Calculated properties

With SevenNet-0 (machine-learned potential), we obtain for Os2P2NCl (Pc) an E_form of -0.04 eV atom⁻¹. With PET-OMat-S (machine-learned potential), we obtain for YSc2InN4 (I-4m2) an E_form of -1.31 eV atom⁻¹. With SevenNet-l3i5 (machine-learned potential), we obtain for zeta-Zn13Cr an E_form of -0.01 eV atom⁻¹. Calculations on MoW2GeSi5 (Cm) with DFT-LDA (remark: doubtful: it includes the strain energy of another functional's geometry) yield an E_form of -0.39 eV atom⁻¹. With PET-OMat-S (machine-learned potential), we obtain for Hg4As2S (P4/mmm) an E_form of 0.20 eV atom⁻¹. Calculations on NbIr2RuO8 (Cmm2) with vdW-DF-cx (remark: doubtful: it includes the strain energy of another functional's geometry) yield an E_form of -1.51 eV atom⁻¹. With optB88-vdW, we obtain for Ti4Co5Ni (P4/mmm) (remark: doubtful: it includes the strain energy of another functional's geometry) an E_form of -0.34 eV atom⁻¹. With PET-MAD-S 1.6 (machine-learned potential), we obtain for C2GeSi5 (Cm) an E_form of 0.43 eV atom⁻¹. With r2SCAN meta-GGA, we obtain for ZrSiO4 (zirconium orthosilicate) (Cmmm) (remark: doubtful: it includes the strain energy of another functional's geometry) an E_form of -3.12 eV atom⁻¹. In the lab, ZrSiO4 (zircon, I41/amd) shows a formation enthalpy of -2033.4 kJ/mol. With PBE+D3(BJ), we obtain for LaLuO3 (lanthanum lutetium oxide) (P3m1) an E_form of -3.45 eV atom⁻¹. Calculations on GaAlN2 (P3m1) with PET-OMAD-S (machine-learned potential) yield an E_form of -1.05 eV atom⁻¹. With PET-OMat-S (machine-learned potential), we obtain for ZnPtLa2 (P4/mmm) an E_form of -0.70 eV atom⁻¹. With MACE-MPA-0 (machine-learned potential), we obtain for ZnGeN2 (zinc germanium nitride) (P-6m2) (remark: doubtful: it includes the strain energy of another functional's geometry) an E_form of 0.67 eV atom⁻¹. With PBE+D3(BJ), we obtain for Cd3SSeTe (Cm) (Cm ordering, 57% unlike pairs) an E_form of -0.50 eV atom⁻¹. Calculations on W2HfN3 (P2/m) with PET-OMat-S (machine-learned potential) yield an E_form of -0.48 eV atom⁻¹. Calculations on Nb3Ru3CN5 (P4mm) with PET-OMat-S (machine-learned potential) yield an E_form of -0.16 eV atom⁻¹. With DFT (PBE), we obtain for Ge2Si (Imm2) an E_form of 0.02 eV atom⁻¹. Calculations on Zr2SrCaO6 (Amm2) with SevenNet-0+D3(BJ) (machine-learned potential) yield an E_form of -3.26 eV atom⁻¹. Calculations on Ti4S4Se3Te (P3m1) with PBE+D3(BJ) yield an E_form of -1.06 eV atom⁻¹. Calculations on Hf5CN4 (R-3m) with DFT (PBE) yield an E_form of -1.71 eV atom⁻¹. Calculations on TiNbRu2 (P4/mmm) with DFT (PBEsol) yield an E_form of -0.45 eV atom⁻¹. With DFT (PBE), we obtain for Al2Sc2YN5 (Cm) an E_form of -1.43 eV atom⁻¹. With DFT-LDA, we obtain for TiTaN (P31m) (remark: doubtful: it includes the strain energy of another functional's geometry) an E_form of -1.58 eV atom⁻¹. Calculations on GaScAs2 (P3m1) with PW91 yield an E_form of -0.61 eV atom⁻¹.